DFT results

With DFT-r2SCAN, we obtain for BeZn3Se2STe in Cm a frequency of the lowest Γ-point optical mode (negative values denote imaginary frequencies) of 72.95 cm-1.
Calculations on GaAlN2 in P4/mmm (-1% biaxial strain in the (100) plane) with DFT-r2SCAN yield a volume per atom of 8.7 Å³ per atom.
Calculations on Ga5N2As3 in Imm2 with DFT-PBEsol (remark: without LO-TO splitting) yield a top zone-centre optical mode of 548 cm-1.
With DFT-r2SCAN, we obtain for ScBa2O3 in Immm (+1.5% axial strain in the [001] direction) a volume per atom of 18.6 Å³ per atom.
Calculations on Ba3Ti2S6 in I4/mmm with DFT-PBEsol yield a volume per atom of 24.6 Å³ per atom.
Calculations on ordered MgPbSe0.5Te1.5 in P-4m2 with DFT-HSE06 yield a crystallographic density Dx of 4.973 g/cm3, a nearest-neighbor distance averaged over all atoms of 2.870 angstrom, a cell length a of 4.724 angstrom, a lattice parameter c of 13.84 angstrom and an average Pb-site bond length (4 nearest neighbors) of 3.049 angstrom.
With DFT-r2SCAN, we obtain for RbMoSeO6 in P312 (+1% uniaxial strain along [11-20]) a lattice parameter c of 6.233 angstrom, a crystallographic density Dx of 4.145 g/cm3, a nearest-neighbor distance averaged over all atoms of 1.984 angstrom, a d_min(Se–first shell) of 1.841 angstrom, a longest Se bond length in the first coordination shell of 1.895 angstrom and an avg. transverse strain εT of -0.347 %.
Calculations on IrSrAs in P6_3/mmc with DFT-HSE06 yield a frequency of the lowest Γ-point optical mode (negative values denote imaginary frequencies) of 49.79 cm-1.
With DFT (LDA), we obtain for Al5Cu4Ir in P4/m a volume per atom of 12.7 Å³ per atom.
With PET-MAD-S 1.6 (machine-learned potential), we obtain for ordered Sr0.5Ca0.5Cl in R-3m (remark: doubtful: it relaxed to a cell whose proportions differ from the given one's by over 8%) a K0 of 25 GPa.
With PET-OMAD-S (machine-learned potential), we obtain for InScMgCa in F-43m a frequency of the lowest Γ-point optical mode (negative values denote imaginary frequencies) of 119.7 cm-1.
Calculations on ordered Cs0.5Rb0.5Te in Pmc2_1 with PET-OMAD-S+D3(BJ) (machine-learned potential) yield a volume per atom of 36.7 Å³ per atom.
With PET-OMat-S (machine-learned potential), we obtain for TlInK2I6 in R3 a K0 of 11 GPa.
Calculations on Ta2W2Mo in I4mm (+2% uniaxial strain along [100]) with DFT-r2SCAN yield a N(E) within ~0.2 eV of EF of 0.497 states/eV per atom, an E(ε) − E(0) of 6.654 meV/atom and an axial stress under uniaxial loading (tensile positive) of 6.371 GPa.
With Stillinger-Weber (force field), we obtain for Cd6S2Te3Se in Cm a volume per atom of 29.7 Å³ per atom.
With DFT-PBEsol, we obtain for ordered CdS0.2Te0.8 in R3m (remark: without LO-TO splitting) a top zone-centre optical mode of 265 cm-1.